{"compound": "gas-phase reaction TaCl4(O2CH) → TaCl4 + O2CH", "method": "PBE0-D3(BJ)", "length of the Ta-O bond to the dissociating ligand before dissociation [Å]": 2.166, "sum of Wiberg-Mayer bond orders to the leaving ligand": 0.85, "q_Bader(LG), reactant (LG = leaving group) [e]": -0.64, "non-ZPE-corrected dissociation energy to fragments in their unrelaxed geometries [kJ/mol]": 483}
{"compound": "gas-phase reaction TaF2(OH)3 → TaF2(OH)2 + OH", "method": "PBE0-D3(BJ)", "length of the Ta-O bond to the dissociating ligand before dissociation [Å]": 1.889, "sum of Wiberg-Mayer bond orders to the leaving ligand": 0.99, "reciprocal of the compliance constant of the bond that breaks [N/m]": 383, "q_Bader(LG), reactant (LG = leaving group) [e]": -0.58, "non-ZPE-corrected dissociation energy to fragments in their unrelaxed geometries [kJ/mol]": 538}